1. Rh7Pt5 (space group C2/m, no. 12): PET-MAD-S 1.6 (machine-learned potential) shear modulus (Hill average) 111.9 GPa, Young's modulus (Hill average) 291.3 GPa, Poisson's ratio (Hill average) 0.301
2. Mn2Fe2Co (space group Fmmm, no. 69): PET-OMat-S (machine-learned potential) shear modulus (Hill average) 79.57 GPa, Young's modulus (Hill average) 203.1 GPa, Poisson's ratio (Hill average) 0.276, longitudinal speed of sound in a polycrystal 5.556 km/s, transverse speed of sound in a polycrystal 3.089 km/s, elastic Debye temperature 458.2 K
3. AgInTe2 (space group I-42d): PET-MAD-S 1.6+D3(BJ) (machine-learned potential) shear modulus (Hill average) 10.21 GPa, Young's modulus (Hill average) 28.37 GPa, elastic constant C11 49.88 GPa, elastic constant C12 40.37 GPa, elastic constant C13 38.81 GPa, elastic constant C33 49.14 GPa
4. In6Al2PtO8 (space group Fm-3m, no. 225): DFT (PBEsol) shear modulus (Hill average) 58.16 GPa, Young's modulus (Hill average) 153.5 GPa, elastic constant C11 252.9 GPa, elastic constant C12 86.09 GPa, elastic constant C44 45.53 GPa, highest zone-centre vibration of the computed cell 616.8 cm⁻¹
5. Y2Sc4InGaC2 (space group I4/mmm): DFT (r2SCAN) (remark: doubtful: differences from other cells or methods may come from unequal k-meshes, smearings or other settings) shear modulus (Hill average) 80.99 GPa, Young's modulus (Hill average) 189.9 GPa
6. Ba3Zn2Sn2Pb2 (space group Cm, no. 8): PET-OMAD-S (machine-learned potential) shear modulus (Hill average) 20.30 GPa, Young's modulus (Hill average) 50.16 GPa, highest zone-centre vibration of the computed cell 190.8 cm⁻¹, energy of mixing from Ba3Zn2Sn4 and Ba3Zn2Pb4 in the C2/m structure 8.678 meV/atom, Poisson's ratio (Hill average) 0.235, longitudinal speed of sound in a polycrystal 2.947 km/s
7. Al5As2P2Sb (space group Imm2, no. 44): GFN1-xTB (tight binding) shear modulus (Hill average) 30.06 GPa, Young's modulus (Hill average) 78.78 GPa, highest zone-centre vibration of the computed cell 430.9 cm⁻¹, energy of mixing from Al5As4Sb and Al5P4Sb in the Imm2 structure -25.09 meV/atom, Poisson's ratio (Hill average) 0.310, Vickers hardness (empirical estimate) 4.539 GPa
8. CrTi2ZrN4 (space group R3m): SevenNet-0 (machine-learned potential) shear modulus (Hill average) 79.70 GPa, Young's modulus (Hill average) 216.1 GPa, elastic constant C11 370.5 GPa, elastic constant C12 214.2 GPa, elastic constant C13 194.8 GPa, elastic constant C33 309.9 GPa
9. PtCu2Al (space group C2/m, no. 12): PET-OMat-S (machine-learned potential) shear modulus (Hill average) 40.29 GPa, Young's modulus (Hill average) 111.3 GPa, Poisson's ratio (Hill average) 0.381, longitudinal speed of sound in a polycrystal 4.401 km/s, transverse speed of sound in a polycrystal 1.929 km/s, elastic Debye temperature 273.1 K
10. ordered Rb0.75K0.25Cl2 (space group P1, no. 1): PET-MAD-S 1.6 (machine-learned potential) shear modulus (Hill average) 4.53 GPa, Young's modulus (Hill average) 12.09 GPa, highest zone-centre vibration of the computed cell 389.3 cm⁻¹, energy of mixing from KCl2 and RbCl2 in the C2/m structure 3.002 meV/atom, Poisson's ratio (Hill average) 0.333, longitudinal speed of sound in a polycrystal 2.813 km/s
11. FeCo4Ni (space group P3m1): MEAM (force field) shear modulus (Hill average) 84.49 GPa, Young's modulus (Hill average) 222.9 GPa, elastic constant C11 318.9 GPa, elastic constant C12 149.8 GPa, elastic constant C13 138.0 GPa, elastic constant C33 360.3 GPa
12. ordered InTe0.5Se0.5 (space group P63mc, no. 186): MACE-MPA-0+D3(BJ) (machine-learned potential) shear modulus (Hill average) 10.68 GPa, Young's modulus (Hill average) 28.02 GPa, elastic constant C11 49.79 GPa, elastic constant C12 19.19 GPa, elastic constant C13 12.20 GPa, elastic constant C33 39.20 GPa
13. AgCu5 (space group P4/mmm, no. 123): EAM (force field) shear modulus (Hill average) 28.55 GPa, Young's modulus (Hill average) 78.78 GPa, elastic constant C11 139.9 GPa, elastic constant C12 69.47 GPa, elastic constant C13 113.8 GPa, elastic constant C33 164.6 GPa
14. CsInVCl6 (space group P312, no. 149): DFT (PBEsol) (remark: not the ground state) shear modulus (Hill average) 7.68 GPa, Young's modulus (Hill average) 20.23 GPa, elastic constant C11 36.96 GPa, elastic constant C12 16.84 GPa, elastic constant C13 11.44 GPa, elastic constant C33 21.26 GPa
15. Al2Si2SO5 (space group Cm, no. 8): hybrid DFT (HSE06) shear modulus (Hill average) 83.45 GPa, Young's modulus (Hill average) 209.6 GPa, energy of mixing from AlSiO3 and AlSiS3 in the P-31m structure 76.41 meV/atom, Poisson's ratio (Hill average) 0.256, longitudinal speed of sound in a polycrystal 8.992 km/s, transverse speed of sound in a polycrystal 5.152 km/s
16. ScZr3In3 (space group P63/m, no. 176): PET-MAD-S 1.6 (machine-learned potential) shear modulus (Hill average) 23.10 GPa, Young's modulus (Hill average) 62.42 GPa, elastic constant C11 101.7 GPa, elastic constant C12 53.74 GPa, elastic constant C13 52.26 GPa, elastic constant C33 109.9 GPa